Compound; Symmetry; Theory; D_calc [g cm⁻³]; ΔE vs. competing phases [meV per atom]; Atomization energy per atom [eV per atom]
ordered Bi₂Te₀.₅S₂.₅; P2₁/m, no. 11; r2SCAN+rVV10; 6.80; 37; 3.20